AlSb [F-43m], (110) surface, 4.4 Å film
functional: PBEsol
E_vac − E_VBM: 5.16 eV
experiment: ionisation energy 5.22 eV (single crystal, (110) face, 2e+17 carriers per cm³, 300 K, p-type, photoemission threshold)